Simulation summary

We ran transition-state theory on ωB97M-V//r²SCAN+rVV10 on the reaction [C4H9O3P]H* + HfCl4 → [C4H9O3P]HfCl3* + HCl at a full inhibitor layer of butylphosphonic acid (bound by BuPO3H2 + OH* → PC4H10O3* + H2O; 3.4 per nm²) on a-MoO3 with 4.1 OH/nm² (Mo native oxide model) (1.46 nm² supercell, gas pressure 10 Pa) (remark: not checked against measurements; a chelated product may be lower; a structure isn't fully relaxed; from a constrained structure, not a true saddle; one patch of a glass that a learned potential made; with estimated vibrations) and found that its log10 of the net rate per site in s⁻¹, ignoring competing reactions (150 °C) is 4.2, its log10 of the net rate per site in s⁻¹, ignoring competing reactions (250 °C) is 4.1 and its log10 of the net rate per site in s⁻¹, ignoring competing reactions (350 °C) is 4.1.

When a magnesium interstitial in ordered Sc0.125Al0.875N (space group Cm) (ordered alloy, under the most favorable growth conditions for the defect, Δμ_Mg = 0 eV relative to the elemental phase) is calculated with r²SCAN with HSE06 band edges (remark: a lower state may be missing; not checked against measurements), the formation energy with Fermi level at valence band top (charge +2) is -2.59 eV and the formation energy with Fermi level in mid gap is 2.75 eV.

When MeOH adsorbed on Si(100)-(2×1), with one F on each dimer atom (coverage 0.85 per nm², intact) is calculated with HSE06-D3//r²SCAN+rVV10 (remark: not checked against measurements), the adsorption energy (negative if bound) is -0.47 eV.

We ran transition-state theory on optB88-vdW//r²SCAN+rVV10 on the reaction Ru(tmm)(CO)3 → C7H5O3Ru* + H* (by C-H scission; Ru(tmm)(CO)3 = tricarbonyl(trimethylenemethane)ruthenium) at a full inhibitor layer of trimethoxy(propyl)silane (bound by Si(nPr)(OMe)3 → SiC5H13O2* + CH2O* + ½ H2; 2.0 per nm²) on clean (110) surface of molybdenum (1.54 nm² supercell, gas pressure 10 Pa) (remark: not checked against measurements; an unconfirmed saddle; assumes that the H is carried off; with estimated vibrations) and found that its log10 of the net rate per site in s⁻¹, ignoring competing reactions (150 °C) is -4.0, its log10 of the net rate per site in s⁻¹, ignoring competing reactions (250 °C) is -3.8 and its log10 of the net rate per site in s⁻¹, ignoring competing reactions (350 °C) is -3.7.

When an O atom (bonded to 1 In and 2 Ga; 3.47 Å from the defect) at an O vacancy holding two H (charge 0; as two H on metals; the missing O was bonded to 1 In and 2 Ga; nearest metals Ga at 2.1 Å, Ga at 2.4 Å, In at 2.5 Å, Ga at 2.9 Å and Ga at 3.3 Å) in amorphous In-Ga-Zn oxide (In:Ga:Zn = 1:4:1) is calculated with r2SCAN meta-GGA (remark: not checked against measurements; a learned potential made the glass; with the core hole its sign may differ), the initial-state O 1s binding-energy shift (relative to its element's mean in the defect-free film) is 0.14 eV and the initial-state O 1s binding-energy shift (relative to the same atom without the defect) is 0.00 eV.

When the reaction [C2H3O2]* + Hf(OiPr)4 → OiPr* + [C2H3O2]Hf(OiPr)3 (Hf(OiPr)4 = tetraisopropoxohafnium) at a full inhibitor layer of acetic acid (bound by AcOH + OH* → C2H3O2* + H2O; 3.4 per nm²) on amorphous SiO2 with 4.1 OH/nm² (1.45 nm² supercell, gas pressure 10 Pa) is calculated with transition-state theory on r²SCAN+rVV10 (remark: not checked against measurements; an unconfirmed saddle; one patch of a glass that a learned potential made; the slab has a lower form; with estimated vibrations), the log10 of the net rate per site in s⁻¹, ignoring competing reactions (150 °C) is 3.0, the log10 of the net rate per site in s⁻¹, ignoring competing reactions (250 °C) is 1.4 and the log10 of the net rate per site in s⁻¹, ignoring competing reactions (350 °C) is 0.2.

When Si–Ge bond cleavage in Si(GeH3)(OH)2-GeH3 (SiGe cluster model) by HF with HCl in aqueous solution (with 3 extra water molecules treated explicitly, 1 mol L⁻¹ preassembled etchant, via an associative pathway) is calculated with ωB97M-V/SMD//B3LYP-D4 (remark: this method missed its lab check), the electronic energy of the reactant complex relative to the separated reactants is -47.9 kJ/mol, the electronic energy of the first transition state relative to the separated reactants (Si-F forms and H transfer) is -7.7 kJ/mol, the electronic energy of the first intermediate relative to the separated reactants (adduct) is -25.8 kJ/mol, the electronic energy of the second transition state relative to the separated reactants (Si-Ge breaks) is -8.7 kJ/mol, the electronic energy of the second intermediate relative to the separated reactants (with the bond broken and a new group on the center) is -14.5 kJ/mol and the electronic energy of the third transition state relative to the separated reactants (2 H transfers) is -8.1 kJ/mol.

We ran r2SCAN meta-GGA on an O atom (bonded to 2 In, 1 Ga and 1 Zn at 1.91 to 2.17 Å) in non-crystalline In–Ga–Zn oxide with [In]:[Ga]:[Zn] = 2:1:1 (quenched structure 2, no defects) (remark: such values missed their lab check; a learned potential made the glass) and found that its quadrupole coupling C_Q of ¹⁷O is -3.15 MHz and its field-gradient asymmetry η is 0.40.

We ran r2SCAN meta-GGA on an Zn atom inserted into amorphous Si3N4 (charge +2 e, most stable site in each amorphous cell, cell-averaged) (remark: this method missed its lab check; a learned potential made the glass; the guest binds to a flaw of the glass in some cells) and found that its distance from Zn to its nearest atom is 1.93 Å.

We ran HSE06 on r²SCAN geometries on an O atom (bonded to 1 In, 1 Ga and 1 Zn; 3.67 Å from the defect) at an O vacancy (charge 0; the missing O was bonded to 2 In and 1 Ga; nearest metals In at 1.5 Å, In at 1.6 Å, Ga at 2.9 Å, Ga at 3.1 Å and In at 3.4 Å) in amorphous In-Ga-Zn oxide (In:Ga:Zn = 3:1:2) (remark: such values missed their lab check; a learned potential made the glass; it may ionize in a larger cell; includes a lasting rearrangement of the glass) and found that its quadrupole coupling C_Q of ¹⁷O is 5.03 MHz.

We ran PBE0-D3(BJ)//ωB97X-D3(BJ) on the gas-phase reaction Hf(MeCp)2(CH3)2 + cyclo[CH2SiH2CH2SiH2] → Hf(CH2SiH2CH2SiH2CH3)(MeCp)2(CH3) (second reactant: a molecular model of a carbosilane ring of two Si; surface modeled: a low-k organosilicate) (remark: not checked against measurements; another of the model's groups binds in the highest saddle, which may lie too low) and found that its activation enthalpy at 298 K (from separated reactants, singlet path) is 143.5 kJ/mol.

We ran DD-PBE0 on HSE06 geometries on manganese substituting for zinc in wurtzite ZnO (space group P6_3mc) (charge state +2, total spin 3/2, point group approx. Cs) and found that its net spin on all the Mn atoms is 2.84 electrons, its net spin on all the O atoms is 0.12 electrons and its net spin on all the Zn atoms is 0.04 electrons.